{"formula": "gaseous ZrCl3(NH2)", "case": "name: amidotrichlorozirconium", "xc": "binary-encounter-Bethe (BEB) theory on G0W0 levels//ωB97X-D3(BJ)", "remark": "not checked against measurements", "total electron impact ionisation cross-section at 100 eV [Å²]": 16.6, "total electron impact ionisation cross-section at 200 eV [Å²]": 12.9, "total electron impact ionisation cross-section at 500 eV [Å²]": 7.46, "total electron impact ionisation cross-section at 1000 eV [Å²]": 4.49}
{"formula": "gaseous Nb(CF3)Cl4", "case": "name: tetrachloro(trifluoromethyl)niobium", "xc": "binary-encounter-Bethe (BEB) theory on G0W0 levels//ωB97X-D3(BJ)", "remark": "not checked against measurements", "total electron impact ionisation cross-section at 100 eV [Å²]": 21.8, "total electron impact ionisation cross-section at 200 eV [Å²]": 17.8, "total electron impact ionisation cross-section at 500 eV [Å²]": 10.8, "total electron impact ionisation cross-section at 1000 eV [Å²]": 6.61}
{"formula": "gaseous SnOF2", "case": "name: difluorooxotin", "xc": "binary-encounter-Bethe (BEB) theory on G0W0 levels//ωB97X-D3(BJ)", "remark": "not checked against measurements", "total electron impact ionisation cross-section at 100 eV [Å²]": 7.32, "total electron impact ionisation cross-section at 200 eV [Å²]": 6.36, "total electron impact ionisation cross-section at 500 eV [Å²]": 4.03, "total electron impact ionisation cross-section at 1000 eV [Å²]": 2.52}
{"formula": "gaseous Me2SO2", "case": "name: dimethyl sulfone", "xc": "binary-encounter-Bethe (BEB) theory on G0W0 levels//ωB97X-D3(BJ)", "remark": "not checked against measurements", "total electron impact ionisation cross-section at 100 eV [Å²]": 11.7, "total electron impact ionisation cross-section at 200 eV [Å²]": 9.69, "total electron impact ionisation cross-section at 500 eV [Å²]": 5.85, "total electron impact ionisation cross-section at 1000 eV [Å²]": 3.59}
{"formula": "gaseous Ta(CH2SiMe3)Cl4", "case": "name: tetrachloro(trimethylsilylmethyl)tantalum", "xc": "binary-encounter-Bethe (BEB) theory on G0W0 levels//ωB97X-D3(BJ)", "remark": "not checked against measurements", "total electron impact ionisation cross-section at 100 eV [Å²]": 32.7, "total electron impact ionisation cross-section at 200 eV [Å²]": 25.2, "total electron impact ionisation cross-section at 500 eV [Å²]": 14.4, "total electron impact ionisation cross-section at 1000 eV [Å²]": 8.66}
{"formula": "gaseous Ni(OH)(hfac)", "case": "name: (hexafluoroacetylacetonato)(hydroxo)nickel", "xc": "binary-encounter-Bethe (BEB) theory on Hartree-Fock orbitals with an ωB97M-V threshold", "remark": "not checked against measurements; its ionization threshold is unsure", "total electron impact ionisation cross-section at 100 eV [Å²]": 18.5, "total electron impact ionisation cross-section at 200 eV [Å²]": 17.2, "total electron impact ionisation cross-section at 500 eV [Å²]": 11.6, "total electron impact ionisation cross-section at 1000 eV [Å²]": 7.46}
{"formula": "gaseous TeOCl2", "case": "name: dichlorooxotellurium", "xc": "binary-encounter-Bethe (BEB) theory on G0W0 levels//ωB97X-D3(BJ)", "remark": "not checked against measurements", "total electron impact ionisation cross-section at 100 eV [Å²]": 12.2, "total electron impact ionisation cross-section at 200 eV [Å²]": 9.53, "total electron impact ionisation cross-section at 500 eV [Å²]": 5.51, "total electron impact ionisation cross-section at 1000 eV [Å²]": 3.32}
{"formula": "gaseous CF3CH2", "case": "name: 2,2,2-trifluoroethyl radical", "xc": "binary-encounter-Bethe (BEB) theory on G0W0 levels//ωB97X-D3(BJ)", "remark": "not checked against measurements", "total electron impact ionisation cross-section at 100 eV [Å²]": 7.44, "total electron impact ionisation cross-section at 200 eV [Å²]": 6.70, "total electron impact ionisation cross-section at 500 eV [Å²]": 4.36, "total electron impact ionisation cross-section at 1000 eV [Å²]": 2.76}
{"formula": "gaseous GeCl4(NH3)", "case": "name: amminetetrachlorogermanium", "xc": "binary-encounter-Bethe (BEB) theory on G0W0 levels//ωB97X-D3(BJ)", "remark": "not checked against measurements", "total electron impact ionisation cross-section at 100 eV [Å²]": 19.2, "total electron impact ionisation cross-section at 200 eV [Å²]": 14.7, "total electron impact ionisation cross-section at 500 eV [Å²]": 8.41, "total electron impact ionisation cross-section at 1000 eV [Å²]": 5.03}